Simulation summary

Br6KLi2Np (No. 146) | r²SCAN+rVV10 | valence-band separation Ev1 − Ev2 within the VBM spin channel: 0.08 eV | energy distance to the opposite-spin VBM: 1.83 eV
Cs3Ho3S8U (No. 166) | r²SCAN+rVV10 | valence-band separation Ev1 − Ev2 within the VBM spin channel: 0.06 eV
Cd2CuO6Te (No. 12) | r2SCAN meta-GGA | valence-band separation Ev1 − Ev2 within the VBM spin channel: 0.22 eV
Br8CePb2Rb (No. 10) | r²SCAN+U | valence-band separation Ev1 − Ev2 within the VBM spin channel: 0.78 eV | energy distance to the opposite-spin VBM: 0.78 eV
CoO6P2 (No. 15) | r²SCAN+U | valence-band separation Ev1 − Ev2 within the VBM spin channel: 0.06 eV | energy distance to the opposite-spin VBM: 0.03 eV
Cr2S4Y (No. 74) | r2SCAN meta-GGA | valence-band separation Ev1 − Ev2 within the VBM spin channel: 0.00 eV
GaIrO6Y (No. 163) | r2SCAN meta-GGA | valence-band separation Ev1 − Ev2 within the VBM spin channel: 0.05 eV
UCl3·7H2O (No. 2) | r²SCAN+rVV10 | valence-band separation Ev1 − Ev2 within the VBM spin channel: 0.00 eV
EuNpO3 (No. 62) | r2SCAN meta-GGA | valence-band separation Ev1 − Ev2 within the VBM spin channel: 0.00 eV
Mo2NaO13P3 (No. 2) | r²SCAN+U | valence-band separation Ev1 − Ev2 within the VBM spin channel: 0.10 eV
Rb2Rh3S4 (Fmmm) | r2SCAN meta-GGA | valence-band separation Ev1 − Ev2 within the VBM spin channel: 0.01 eV
O12RuTl2W3 (No. 12) | r2SCAN meta-GGA | valence-band separation Ev1 − Ev2 within the VBM spin channel: 0.56 eV
Ba3MoO9Yb2 (No. 164) | r2SCAN meta-GGA | valence-band separation Ev1 − Ev2 within the VBM spin channel: 0.00 eV
Mn2FeReO6 (P21/c) | r²SCAN+U | valence-band separation Ev1 − Ev2 within the VBM spin channel: 0.41 eV
Br6CuInNa (No. 5) | r²SCAN+rVV10 | valence-band separation Ev1 − Ev2 within the VBM spin channel: 0.27 eV
Ba2BiO6Yb (No. 148) | r2SCAN meta-GGA | valence-band separation Ev1 − Ev2 within the VBM spin channel: 0.04 eV